Computed values

PrLuAgZn (P4mm) by PBEsol (remark: doubtful) => N(E) within ~0.2 eV of E_F 2.747 states/eV per atom, spin polarisation near the Fermi level 77.84 %, maximum local spin moment 2.125 μB